Calculated properties

HgAg₂I₄ (#111) by r2SCAN+D3(BJ)-ATM (remark: without LO-TO splitting) -> highest optical phonon frequency at Γ 122 1/cm
BiHgRbBr₃Cl₃ (#1) by DFT-PBEsol (remark: without LO-TO splitting) -> highest optical phonon frequency at Γ 232 1/cm
PdKCsGe₂ (#187), +1% biaxial strain parallel to (10-10) by SOGGA (remark: without LO-TO splitting) -> highest optical phonon frequency at Γ 379 1/cm
Hg2Cd2SeTe3 (Fmm2) by PET-OMAD-S (machine-learned potential) (remark: without LO-TO splitting) -> highest optical phonon frequency at Γ 173 1/cm
orthorhombic BeSiN₂, under biaxial strain of +1.6% in the (001) plane, other dimensions fixed by DFT-PBEsol (remark: without LO-TO splitting) -> highest optical phonon frequency at Γ 901 1/cm
Cu3Ti-type SnCu₃, -3.6% biaxial strain parallel to (010) by DFT (r2SCAN) (remark: without LO-TO splitting) -> highest optical phonon frequency at Γ 246 1/cm
Ta₂MgO₆ (#44) by MACE-MPA-0 (machine-learned potential) (remark: without LO-TO splitting) -> highest optical phonon frequency at Γ 905 1/cm
Bi₄MgO₈ (#2) by DFT (r2SCAN) (remark: without LO-TO splitting) -> highest optical phonon frequency at Γ 557 1/cm